{"formula": "NaGaGe2O6 pyroxene", "case": "(100) facet", "xc": "r2SCAN meta-GGA", "E_surf [J/m^2]": 0.9}
{"formula": "orthorhombic CrTeBr", "sg": "No. 59", "case": "(001) facet", "xc": "r²SCAN+rVV10", "E_surf [J/m^2]": 0.1}
{"formula": "C40 HfSn2", "case": "(0001) facet", "xc": "r2SCAN meta-GGA", "E_surf [J/m^2]": 1.3}
{"formula": "tetragonal CuHg2AlS4", "sg": "No. 121", "case": "(100) facet", "xc": "r2SCAN meta-GGA", "E_surf [J/m^2]": 0.4}